First-principles data

We ran HSE06, as a correction to r2SCAN on a (100) slab of SrCu₂O₂ (I4₁/amd) (against: Si) and found that its ionisation energy by HSE06 is 4.41 eV and its electron affinity by HSE06 is 1.22 eV.